First-principles data

According to MACE-MPA-0 (machine-learned potential), CaCd$_3$O$_4$ in Pm-3m has an E$_{form}$ of -1.65 eV atom⁻¹.
At the r2SCAN+SOC level, HfNbSn in I4mm shows an E$_{form}$ of -0.25 eV atom⁻¹.
According to LDA, Cd$_3$Hg$_2$Se$_6$Zn in P1 (remark: doubtful: it includes the strain energy of another functional's geometry) has an E$_{form}$ of -0.43 eV atom⁻¹.
According to r2SCAN+SOC, Mo$_4$N$_5$Ta in Amm2 has an E$_{form}$ of -0.59 eV atom⁻¹.
According to GGA-PBEsol, BaP$_2$Zr in R-3m has an E$_{form}$ of -1.19 eV atom⁻¹.
According to SevenNet-l3i5 (machine-learned potential), Cu2MgSiO4 in C2/m has an E$_{form}$ of -1.81 eV atom⁻¹.
At the r2SCAN+rVV10 level, C$_3$W$_2$Zr$_2$ in R-3m shows an E$_{form}$ of -0.59 eV atom⁻¹.
According to PET-OMat-S (machine-learned potential), CaCd$_2$Te$_5$Zn$_2$ in R3m has an E$_{form}$ of -0.61 eV atom⁻¹.
According to r²SCAN, CaCuLaPd in Amm2 has an E$_{form}$ of -0.47 eV atom⁻¹.
At the vdW-DF3-opt1 level, HfTe$_6$Ti in Pm shows an E$_{form}$ of -0.57 eV atom⁻¹.
According to r²SCAN, BLiO$_4$Ti in I-4 has an E$_{form}$ of -2.85 eV atom⁻¹.
According to PET-OMAD-S (machine-learned potential), Ge$_3$MoSiW in Cm has an E$_{form}$ of -0.22 eV atom⁻¹.
At the HSE06 level, K2NiF4-type Ba2RuO4 in I4/mmm shows an E$_{form}$ of -2.01 eV atom⁻¹.
According to r2SCAN+rVV10, TiWB2 in Amm2 has an E$_{form}$ of -0.84 eV atom⁻¹.
At the LAK level, MoN$_2$W$_3$ in Pmm2 (remark: doubtful: it includes the strain energy of another functional's geometry) shows an E$_{form}$ of -0.17 eV atom⁻¹.
At the MACE-MPA-0 (machine-learned potential) level, PRbSe$_3$ in Immm shows an E$_{form}$ of -0.55 eV atom⁻¹.